First-principles data

Q: What does r2SCANh give for Pt35SiS36 (Pmm2)?
A: The magnetic moment per atom is 0.00 μ_B/atom.

Task: estimate the r2SCAN meta-GGA result for trigonal Zr₉SiTe₁₅ (No. 156).
Answer: magnetic moment per atom 0.00 μ_B/atom

Q: What does r2SCAN+rVV10 give for B4As3P (Pmn21)?
A: The magnetic moment per atom is 0.00 μ_B/atom.

Task: estimate the r2SCAN meta-GGA result for Ti9CdTlB16 (P3m1).
Answer: magnetic moment per atom 0.00 μ_B/atom

Task: estimate the r2SCAN+rVV10 result for tetragonal ZrOSe (No. 129).
Answer: magnetic moment per atom 0.00 μ_B/atom

Task: estimate the r2SCAN meta-GGA result for Ta8W7As4 (I4/mmm).
Answer: magnetic moment per atom 0.00 μ_B/atom

Task: estimate the r2SCAN+rVV10 result for Cs8Rb2AgCu4Nb4AsTe20 (C2).
Answer: magnetic moment per atom 0.00 μ_B/atom

Q: What does r2SCAN+rVV10 give for BaLuGaSe4 (Pnma)?
A: The magnetic moment per atom is 0.00 μ_B/atom.